{"formula": "bare Co(0001)", "case": "bis(cyclopentadienyl)cobalt adsorbed on a full inhibitor layer of acetic acid (bound by AcOH → C2H3O2* + ½ H2; 6.8 per nm²), less one molecule per cell,, 1.47 nm² cell", "xc": "r²SCAN+rVV10", "remark": "its electronic state is in doubt; the inhibitors move aside, over an unknown barrier", "closest approach of the molecule's C to any surface Co atom [Å]": 2.43, "height of the precursor Co atom above the topmost heavy atom of the undisturbed layer [Å]": 0.3, "total Bader charge of the adsorbed molecule [e]": 0.18}